Calculated properties

Formula, Symmetry, Case, Theory, Calculated electronic band gap [eV], measured
Ba4PbTi5O15, P4/mmm, -, GGA-PBE, 1.80, -
CaSnZr2S6, "P4/mmm, no. 123", -, GGA-PBEsol, 0.39, -
rock-salt LiBr, Fm-3m, -, PBE0@PBE, 7.06, band gap 7.95 eV (NaCl structure)
PdSe2O5, "C2/c, no. 15", (010) plane strained biaxially by -3%, HSE06@PBE, 2.36, -